Computed values

According to r2SCAN, Sc2Cu2P3 [C2/m] has a ΔEf of -1.00 eV atom⁻¹. At the r2SCAN level, Sc3GaN [Cmcm] shows a ΔEf of -1.20 eV atom⁻¹. At the r2SCAN level, Ag3BS3 [C2/c] shows a ΔEf of -0.27 eV atom⁻¹. At the r2SCAN level, Au4Zn2Ga [Cmcm] shows a ΔEf of -0.14 eV atom⁻¹. According to r2SCAN+rVV10, Rb2Ce2PaSe6 [C2/m] has a ΔEf of -1.90 eV atom⁻¹. According to r2SCAN+rVV10, Ba(SCN)Cl·H2O [Pnma] has a ΔEf of -1.24 eV atom⁻¹. At the r2SCAN level, Ti5MoBi2 [I4/mmm] shows a ΔEf of -0.13 eV atom⁻¹. According to r2SCAN+rVV10, La4O4ICl3 [P4mm] has a ΔEf of -3.45 eV atom⁻¹.